Calculated properties

Formula, Theory, Remark, ΔH of reaction at 298 K [kJ mol⁻¹]
the gas-phase protolysis Si(CH3)2(NH2)2 + NH3 → Si(CH3)(NH2)3 + CH4, PBE0-D3(BJ)//ωB97X-D3(BJ), -, -65.7
gas-phase ligand exchange Ta((CH3)3CN)(N(CH3)2)3 + BH3 → TaH((CH3)3CN)(N(CH3)2)2 + BH2N(CH3)2, PW6B95-D3(BJ)//ωB97X-D3(BJ), not checked against measurements, -78.5